Calculated properties

compound, symmetry, case, theory, least direct gap by G0W0 from HSE06 with spin-orbit coupling [eV], excess of the least direct gap over the band gap by G0W0 from HSE06 with spin-orbit coupling [eV]
rhombohedral TlTaCl₆, R-3, start: HSE06, G0W0@HSE06 (with r²SCAN's spin-orbit coupling added), 5.08, 0.16
rhombohedral TlBO₃, R-3c, start: HSE06, G0W0@HSE06 (with r²SCAN's spin-orbit coupling added), 3.55, 0.55